{"formula": "amorphous SiO2 with 4.1 OH per nm²", "case": "tricarbonyl(cycloheptatriene)molybdenum adsorbed on a full inhibitor layer of trimethoxy(propyl)silane (bound by Si(nPr)(OMe)3 + H* → SiC5H13O2* + CH4O; 2.8 per nm²), 1.45 nm² cell", "xc": "transition-state theory on HSE06-D3(BJ)//r2SCAN+rVV10", "remark": "not checked against measurements; one patch of a glass that a learned potential made; the slab has a lower form; with estimated vibrations", "lg(k_des/s⁻¹), molecular desorption, T = 150 °C": 11.8, "lg(k_des/s⁻¹), molecular desorption, T = 250 °C": 13.0}